Computed values

compound & system & method & remark & reaction threshold energy from thermochemistry at 0 K [eV] \\
\hline
gas-phase dissociative electron attachment e⁻ + SiCpCl2 → SiCpCl + Cl⁻ & - & CCSD(T)//ωB97X-D3(BJ) & not checked against measurements & -0.97 \\
gas-phase reaction e + Sn(SiCl3)Cl3 → SiCl3⁺ + SnCl3 + 2e & - & B2GP-PLYP-D3(BJ)//ωB97X-D3(BJ) & not checked against measurements & 10.49 \\
gas-phase ion-pair formation e⁻ + TiF(NMe2) → Ti(NMe2)⁺ + F⁻ + e⁻ & - & PBE0-D3(BJ)//ωB97X-D3(BJ) & not checked against measurements & 9.05 \\
the gas-phase dissociative electron attachment e⁻ + SiH3(NHtBu) → SiH2(NHtBu) + H⁻ & - & ωB97M-V//ωB97X-D3(BJ) & not checked against measurements & 3.09 \\
gas-phase dissociative electron attachment e⁻ + YCl2(SMe) → YCl2⁻ + SMe & - & PBE0-D3(BJ)//ωB97X-D3(BJ) & not checked against measurements & 2.33 \\
polar dissociation of an isolated SnF2(OH) molecule to SnF(OH)⁺ and F⁻ by electron impact & - & r2SCAN-D4//ωB97X-D3(BJ) & not checked against measurements & 9.64 \\
process RuBr2(g) + e⁻ → RuBr(g) + Br⁺(g) + 2e⁻ & - & B2GP-PLYP-D3(BJ)//ωB97X-D3(BJ) & not checked against measurements; includes a large, rough spin-orbit shift & 14.97 \\
polar dissociation of an isolated TaO(OH)3 molecule to Ta(OH)3⁺ and O⁻ by electron impact & - & CCSD(T)//ωB97X-D3(BJ) & not checked against measurements & 13.00 \\
gas-phase dissociative ionization e⁻ + Ge(OH)(acac) → Ge(OH) + acac⁺ (rearranged) + 2 e⁻ & acac: acetylacetonato & r2SCAN-D4//ωB97X-D3(BJ) & not checked against measurements & 12.47 \\
the gas-phase ion-pair formation e⁻ + BMe(OH)2 → BMe(OH)⁺ + OH⁻ + e⁻ & - & r2SCAN-D4//ωB97X-D3(BJ) & not checked against measurements & 10.75 \\
dissociative ionization of gaseous C2H5 to CH3⁺ + CH2 + 2e⁻ by electron impact & parent molecule: ethyl radical & r2SCAN-D4//ωB97X-D3(BJ) & not checked against measurements & 14.18 \\
gas-phase dissociative electron attachment e⁻ + Hf(vinyl)Cl3 → Hf(vinyl)Cl2⁻ + Cl & - & ωB97M-V//ωB97X-D3(BJ) & not checked against measurements & 4.00 \\